Simulation summary

With r2SCAN+rVV10, we obtain for monoclinic PuBaNa₂Br₈ [#10] a net magnetization of 0.11 T.
Calculations on PtGeS [Pca21] with DFT (r2SCAN) yield an electron effective mass of 0.27 m0.
Calculations on monoclinic PbTl₂GeS₄ [#14] with r2SCAN shifted to the HSE06 gap + spin-orbit coupling yield a n(0) of 2.83, an electronic dielectric constant of 8.03, a RI at 589 nm of 3.25, a long-wavelength Δn of 0.007, a birefringence value (Δn) at λ = 589 nm of 0.043 and a direct absorption onset at α = 1 μm⁻¹ of 2.26 eV.
With r2SCAN+rVV10, we obtain for monoclinic Ga₂Ba₃Sb₄ [#15] an E_hull of 46 meV/atom, an atomisation energy per atom of 3.55 eV/atom, a density ρ of 5.37 g/cm³ and a ΔEf with SOC of -0.889 eV/atom.